formula, space group, case, functional, result, lab value
antimony, Imma, -, r²SCAN+D4, mass density 6.62 g/cm3; energy relative to competing phases 9 meV/atom; density of states at the Fermi energy 0.07 per eV per atom, "Sb (grey, R-3m): density 6.69 g/cm³"
KGaSn7, P-43m, -, r²SCAN+rVV10, mass density 5.32 g/cm3; energy relative to competing phases 125 meV/atom; atomisation energy per atom 3.14 eV atom⁻¹; density of states at the Fermi energy 0.03 per eV per atom, -
CoGe2Se6, C2/m, -, r²SCAN+rVV10, mass density 5.23 g/cm3; atomisation energy per atom 3.49 eV atom⁻¹, -
Nb3V2Te4, C2/m, NSP calculation, r2SCAN meta-GGA, mass density 7.25 g/cm3; atomisation energy per atom 4.60 eV atom⁻¹; density of states at the Fermi energy 0.471 per eV per atom, -